DFT results

Q: What does DFT (r2SCAN) give for La3Hg2 [I4/mmm]?
A: The σ_abs/V for a small spherical nanoparticle in water at λ = 400–700 nm is 21 μm²/μm³ and the σ_abs/V for a small spherical nanoparticle in water at λ = 700–1350 nm is 4.9 μm²/μm³.

Q: What does DFT (r2SCAN) give for Sc4CO3 [Pm-3m, cubic]?
A: The σ_abs/V for a small spherical nanoparticle in water at λ = 400–700 nm is 36 μm²/μm³ and the σ_abs/V for a small spherical nanoparticle in water at λ = 700–1350 nm is 13 μm²/μm³.

Q: What does DFT (r2SCAN) give for Zr2PdSb [P21/m]?
A: The σ_abs/V for a small spherical nanoparticle in water at λ = 400–700 nm is 14 μm²/μm³ and the σ_abs/V for a small spherical nanoparticle in water at λ = 700–1350 nm is 7.2 μm²/μm³.

Task: estimate the DFT (r2SCAN) result for LaRh2SnP [P4/nmm].
Answer: σ_abs/V for a small spherical nanoparticle in water at λ = 400–700 nm 17 μm²/μm³ and σ_abs/V for a small spherical nanoparticle in water at λ = 700–1350 nm 6.8 μm²/μm³